First-principles data

| compound | symmetry | system | method | remark | result |
|---|---|---|---|---|---|
| silicon-I | - | antimony–nitrogen complex (Sb(Si)–N(i)), energetically preferred configuration in each charge state | DD-r²SCAN | - | lowest diagonal component of the elastic dipole tensor in its principal axes, for charge state +2 and a Fermi level at the valence band edge (positive if it swells the crystal) 0.1 eV; intermediate principal component of the defect elastic dipole in charge state +2, Fermi energy at the valence-band maximum, positive for a defect that expands the host 13.4 eV; largest principal value of the elastic dipole tensor in charge state +2 with the Fermi level at the VBM (positive for lattice expansion) 21.3 eV |
| 2H-aluminum nitride | - | substitutional nickel on the aluminum site (Ni(Al)), charge -1, spin 1, about Cs symmetry, nucleus: N with 3 Al at 1.83 to 1.86 Å and 1 Ni at 2.01 Å, 2.01 Å from the atom with the most spin, mean of 2 alike | HSE06 hybrid DFT | - | smallest-magnitude principal value of the ¹⁴N hyperfine tensor 3.36 MHz; ¹⁴N HFC principal value A_ii (second largest in magnitude) 4.00 MHz; largest-magnitude principal value of the ¹⁴N hyperfine tensor 8.43 MHz; core polarisation term of the ¹⁴N isotropic HFCC -1.28 MHz |
| a-In-Zn-O (cation ratio In:Zn = 1:2) | - | O atom (bonded to 1 In and 3 Zn at 1.94 to 2.24 Å), non-defective cell, melt-quench realization 6 | r²SCAN with semicore states | such values missed their lab check; a learned potential made the glass | ¹⁷O quadrupole coupling C_Q (eQV_zz/h) 3.80 MHz |
| α-aluminum oxide | R-3c, no. 167 | calcium–hafnium complex (Ca(Al)–Hf(Al)), charge +2, spin 1, about C1 symmetry, nucleus: O with 4 Al at 1.87 to 2.20 Å and 1 O at 2.14 Å, with the most spin | HSE06 hybrid DFT | - | isotropic hyperfine interaction with the oxygen-17 nucleus -28.3 MHz; uniaxial hyperfine constant b of the oxygen-17 nucleus (A∥ = a + 2b) -43.0 MHz; ¹⁷O C_Q -8.99 MHz; asymmetry parameter η 0.36; site spin magnetisation (Voronoi-cell integration) 0.524 electrons; PAW-sphere s spin population of the atom 0.011 electrons |